Calculated properties

rutile TiO2 with 2 Ti replaced by Zn and 4 by Ta in a supercell of 12 formula units, lowest arrangement found, stress-free, space group Cmm2, the ideal rutile cell's axes a ≤ b
functional: DFT (LDA)
remark: the same calculation in r2SCAN+rVV10 missed its lab check; undoped rutile TiO2 comes out much too soft
soft-mode frequency along a: 161 cm-1
soft-mode frequency along b: 161 cm-1
soft-mode frequency along c: 127 cm-1
soft-mode share of the ionic permittivity along a: 0.51
soft-mode share of the ionic permittivity along b: 0.51
soft-mode share of the ionic permittivity along c: 0.10

(Al, F) co-doped rutile TiO2 with 1 Al replacing Ti and 1 F replacing O in 8 formula units, lowest-energy arrangement considered, +2% biaxial epitaxial strain, (001) film, space group Cm, No. 8, ideal rutile axes ordered a ≤ b
functional: r2SCAN+rVV10
remark: this method missed its lab check; the cell is polar, so this may be a frozen ferroelectric's response; r2SCAN+rVV10 missed a lab check of how strain shifts anatase's soft mode; undoped rutile TiO2 comes out much too soft
soft-mode frequency along a: 86 cm-1
soft-mode frequency along b: 86 cm-1
soft-mode frequency along c: 100 cm-1
soft-mode share of the ionic permittivity along a: 0.16
soft-mode share of the ionic permittivity along b: 0.16
soft-mode share of the ionic permittivity along c: 0.39

rutile TiO2 with 2 Al_Ti and 1 V_O per 16-f.u. cell, RuO2-clamped (001) epitaxial film, most stable arrangement identified, space group Cm, ideal rutile axis convention with a ≤ b
functional: DFT-PBEsol
remark: the same calculation in r2SCAN+rVV10 missed its lab check; the rutile cell can't hold a distortion that may lower it; functionals disagree on whether it's polar; the cell is polar, so this may be a frozen ferroelectric's response; r2SCAN+rVV10 missed a lab check of how strain shifts anatase's soft mode; undoped rutile TiO2 comes out much too soft
soft-mode frequency along a: 82 cm-1
soft-mode frequency along b: 82 cm-1
soft-mode frequency along c: 20 cm-1
soft-mode share of the ionic permittivity along a: 0.32
soft-mode share of the ionic permittivity along b: 0.32
soft-mode share of the ionic permittivity along c: 0.93

rutile-phase TiO2, (101) film at +1% biaxial strain, space group P1, the ideal rutile cell's axes
functional: DFT-PBEsol
remark: the same calculation in r2SCAN+rVV10 missed its lab check; its symmetry isn't settled; r2SCAN+rVV10 missed a lab check of how strain shifts anatase's soft mode; undoped rutile TiO2 comes out much too soft
soft-mode frequency along a: 79 cm-1
soft-mode frequency along b: 96 cm-1
soft-mode frequency along c: 79 cm-1
soft-mode share of the ionic permittivity along a: 0.23
soft-mode share of the ionic permittivity along b: 0.21
soft-mode share of the ionic permittivity along c: 0.86